Calculated properties

With optB86b-vdW, we obtain for the indium gallium telluride In2GaTe4 in R-3m a ΔEf of -0.25 eV atom⁻¹.
Calculations on the barium silver phosphide Ba8AgP5 in P2_1/m with r2SCAN+rVV10 yield a ΔEf of -1.10 eV atom⁻¹.
Calculations on Li2GeSe3 in Cmc2_1 with r2SCAN+rVV10 yield a ΔEf of -0.87 eV atom⁻¹.
Calculations on the samarium titanium nitride SmTiN2 in Pmmn with r2SCAN meta-GGA yield a ΔEf of -1.75 eV atom⁻¹.
With r2SCAN meta-GGA, we obtain for Li2Ba3ZrSi2O8(SO4)2 in P-3 a ΔEf of -2.75 eV atom⁻¹.
With HSE06 hybrid DFT, we obtain for Ba3CdTi4O12 in Im-3m a ΔEf of -2.95 eV atom⁻¹.
Calculations on Mo2O5F2 in Cm with r2SCAN+rVV10 yield a ΔEf of -2.23 eV atom⁻¹.
With r2SCAN meta-GGA, we obtain for Na12Sr2Ca(CN2)9 in P-3m1 a ΔEf of -0.73 eV atom⁻¹.
With r2SCAN meta-GGA, we obtain for In3AlP4 in I-42m a ΔEf of -0.47 eV atom⁻¹.
Calculations on NaLi2Ca3Mg3SbAs2Te3 in P3m1 with r2SCAN meta-GGA yield a ΔEf of -1.22 eV atom⁻¹.
With r2SCAN meta-GGA, we obtain for the palladium copper silicide Pd3Cu12Si4 in I-43d a ΔEf of -0.15 eV atom⁻¹.
With HSEsol, we obtain for BaPbHf2S6 in P21/m a ΔEf of -1.66 eV atom⁻¹.
With r2SCAN meta-GGA, we obtain for intermetallic Ra8Hg4Sn3Bi in Pm-3m a ΔEf of -0.68 eV atom⁻¹.
Calculations on the radium zirconium selenide RaZrSe3 in P6_3cm with r2SCAN+rVV10 yield a ΔEf of -1.90 eV atom⁻¹.
Calculations on Zn4SiO6 in P2_1 with r2SCAN meta-GGA yield a ΔEf of -2.01 eV atom⁻¹.
With r2SCAN+U, we obtain for Ca2AgNi2V3O12 in P21/c a ΔEf of -2.29 eV atom⁻¹.